Simulation summary

According to r²SCAN, hexagonal AsGeK (P6<sub>3</sub>mc) has a magnetic moment of 0.00 μB per atom. At the r²SCAN level, TiCoAs (Pnma) shows a magnetic moment of 0.00 μB per atom.